DFT results

tetragonal HfRhPt6 in P4/mmm by DFT (r2SCAN) -> electric field gradient Vzz at Hf -4.13 ×10²¹ V/m², absolute value of eQV_zz/h at the hafnium nucleus 337 MHz, frequency of the uppermost Hf NQR line 72.2 MHz
Tb7IrBr12 in R-3 by r²SCAN+rVV10 -> electric field gradient Vzz at Ir -0.74 ×10²¹ V/m², EFG asymmetry parameter η at the Ir site 0.00, absolute value of eQV_zz/h at the iridium nucleus 14.6 MHz, frequency of the uppermost Ir NQR line 7.30 MHz
Nb2RuAu in I4/mmm by DFT (r2SCAN) -> electric field gradient Vzz at Nb 0.37 ×10²¹ V/m², absolute value of eQV_zz/h at the niobium nucleus 2.88 MHz, frequency of the uppermost Nb NQR line 0.480 MHz
tetragonal ScCoIrSi2 in I-4m2 by DFT (r2SCAN) -> electric field gradient Vzz at Ir 3.53 ×10²¹ V/m², EFG asymmetry parameter η at the Ir site 0.00, absolute value of eQV_zz/h at the iridium nucleus 69.7 MHz, frequency of the uppermost Ir NQR line 34.9 MHz
tetragonal CoIr2 in I4/mmm by DFT (r2SCAN) -> electric field gradient Vzz at Ir 5.04 ×10²¹ V/m², EFG asymmetry parameter η at the Ir site 0.00
tetragonal ordered Sr0.5Ca0.5Au in P4/mmm by DFT (r2SCAN) -> electric field gradient Vzz at Au -2.02 ×10²¹ V/m², EFG asymmetry parameter η at the Au site 0.00, absolute value of eQV_zz/h at the gold nucleus 26.7 MHz, frequency of the uppermost Au NQR line 13.4 MHz
Li6Pt2Cu in R-3m by DFT (r2SCAN) -> electric field gradient Vzz at Pt -23.2 ×10²¹ V/m², EFG asymmetry parameter η at the Pt site 0.00
trigonal AcRhSbO6 in P-31c by DFT (r2SCAN) -> electric field gradient Vzz at Rh -19.4 ×10²¹ V/m², EFG asymmetry parameter η at the Rh site 0.17, electric field gradient Vzz at Ac -26.9 ×10²¹ V/m², EFG asymmetry parameter η at the Ac site 0.43, electric field gradient Vzz at Sb 7.60 ×10²¹ V/m², EFG asymmetry parameter η at the Sb site 0.16
hexagonal Y2IrSi3 in P6_3/mmc by DFT (r2SCAN) -> electric field gradient Vzz at Ir 32.8 ×10²¹ V/m², EFG asymmetry parameter η at the Ir site 0.00, absolute value of eQV_zz/h at the iridium nucleus 648 MHz, frequency of the uppermost Ir NQR line 324 MHz, EFG asymmetry parameter η at the Si site 0.32
rhombohedral ordered Ta1.5Nb1.5Ir in R32 by DFT (r2SCAN) -> electric field gradient Vzz at Ir -0.07 ×10²¹ V/m², EFG asymmetry parameter η at the Ir site 0.00, absolute value of eQV_zz/h at the iridium nucleus 1.45 MHz, frequency of the uppermost Ir NQR line 0.724 MHz
monoclinic Ca2IrGa2 in C2/c by DFT (r2SCAN) -> electric field gradient Vzz at Ir -10.9 ×10²¹ V/m², EFG asymmetry parameter η at the Ir site 0.76
orthorhombic Tm2Pt in Pnma by DFT (r2SCAN) -> electric field gradient Vzz at Pt 16.1 ×10²¹ V/m², EFG asymmetry parameter η at the Pt site 0.55
tetragonal La6MgAg in I4/mmm by DFT (r2SCAN) -> electric field gradient Vzz at Mg -0.69 ×10²¹ V/m², absolute value of eQV_zz/h at the magnesium nucleus 3.30 MHz, frequency of the uppermost Mg NQR line 0.991 MHz, electric field gradient Vzz at Ag -1.37 ×10²¹ V/m², EFG asymmetry parameter η at the Ag site 0.00
monoclinic Sr2Pt2Au in C2/c by DFT (r2SCAN) -> electric field gradient Vzz at Pt 32.3 ×10²¹ V/m², EFG asymmetry parameter η at the Pt site 0.80
monoclinic TlCoIrCl6 in C2 by r²SCAN+U+rVV10 -> electric field gradient Vzz at Ir 1.71 ×10²¹ V/m², EFG asymmetry parameter η at the Ir site 0.00, absolute value of eQV_zz/h at the iridium nucleus 33.7 MHz, frequency of the uppermost Ir NQR line 16.9 MHz
orthorhombic UIrSi in Pnma by DFT (r2SCAN) -> electric field gradient Vzz at Ir 22.4 ×10²¹ V/m², EFG asymmetry parameter η at the Ir site 0.32, absolute value of eQV_zz/h at the iridium nucleus 441 MHz, frequency of the uppermost Ir NQR line 224 MHz
hexagonal HfAuZn in P-6m2 by DFT (r2SCAN) -> electric field gradient Vzz at Hf -14.8 ×10²¹ V/m², absolute value of eQV_zz/h at the hafnium nucleus 1209 MHz, frequency of the uppermost Hf NQR line 259 MHz, electric field gradient Vzz at Au 30.9 ×10²¹ V/m², EFG asymmetry parameter η at the Au site 0.00
orthorhombic IrPt5 in Cmmm by DFT (r2SCAN) -> electric field gradient Vzz at Ir 1.37 ×10²¹ V/m², EFG asymmetry parameter η at the Ir site 0.71, absolute value of eQV_zz/h at the iridium nucleus 27.0 MHz, frequency of the uppermost Ir NQR line 14.6 MHz
tetragonal Ni4RhPt4 in I4/mmm by DFT (r2SCAN) -> electric field gradient Vzz at Pt 2.24 ×10²¹ V/m², EFG asymmetry parameter η at the Pt site 0.04
Pt2Cu3Zn4 in C2/m by DFT (r2SCAN) -> electric field gradient Vzz at Pt 6.51 ×10²¹ V/m², EFG asymmetry parameter η at the Pt site 0.54
Ag2AuSn in I-4m2 by DFT (r2SCAN) -> electric field gradient Vzz at Au 2.38 ×10²¹ V/m², EFG asymmetry parameter η at the Au site 0.00, absolute value of eQV_zz/h at the gold nucleus 31.5 MHz, frequency of the uppermost Au NQR line 15.8 MHz
orthorhombic HfRhPtCu in Pmmm by DFT (r2SCAN) -> electric field gradient Vzz at Pt 20.8 ×10²¹ V/m², EFG asymmetry parameter η at the Pt site 0.46
tetragonal Mn2CoIr in I-4m2 by DFT (r2SCAN) -> electric field gradient Vzz at Ir 5.19 ×10²¹ V/m², EFG asymmetry parameter η at the Ir site 0.00
monoclinic C20H12Cl2HgN2 in P2/c by r²SCAN+rVV10 -> electric field gradient Vzz at Hg -31.4 ×10²¹ V/m², EFG asymmetry parameter η at the Hg site 0.30
orthorhombic MgPd5Au2 in Pbam by DFT (r2SCAN) -> electric field gradient Vzz at Au -5.50 ×10²¹ V/m², EFG asymmetry parameter η at the Au site 0.20
hexagonal SrIrGe in P-6m2 by DFT (r2SCAN) -> electric field gradient Vzz at Ir 13.5 ×10²¹ V/m², EFG asymmetry parameter η at the Ir site 0.00
monoclinic RbAuPSeS2 in C2/m by r²SCAN+rVV10 -> electric field gradient Vzz at Au -51.8 ×10²¹ V/m², EFG asymmetry parameter η at the Au site 0.12
tetragonal U2Ir2Sn in P4/mbm by DFT (r2SCAN) -> electric field gradient Vzz at Ir 30.5 ×10²¹ V/m², EFG asymmetry parameter η at the Ir site 0.61, absolute value of eQV_zz/h at the iridium nucleus 602 MHz, frequency of the uppermost Ir NQR line 319 MHz
cubic CaPt4Bi in F-43m by DFT (r2SCAN) -> electric field gradient Vzz at Pt -23.6 ×10²¹ V/m², EFG asymmetry parameter η at the Pt site 0.00
tetragonal BaSrLa2Ir in P4/mmm by DFT (r2SCAN) -> electric field gradient Vzz at Ir -34.5 ×10²¹ V/m², EFG asymmetry parameter η at the Ir site 0.00, absolute value of eQV_zz/h at the iridium nucleus 681 MHz, frequency of the uppermost Ir NQR line 341 MHz
hexagonal BaAuBi in P6_3/mmc by r²SCAN+rVV10 -> electric field gradient Vzz at Au 33.0 ×10²¹ V/m², EFG asymmetry parameter η at the Au site 0.00
Sr2HgBi2 in Cmc21 by r²SCAN+rVV10 -> electric field gradient Vzz at Hg 7.48 ×10²¹ V/m², EFG asymmetry parameter η at the Hg site 0.61, absolute value of eQV_zz/h at the mercury nucleus 70.0 MHz, frequency of the uppermost Hg NQR line 37.1 MHz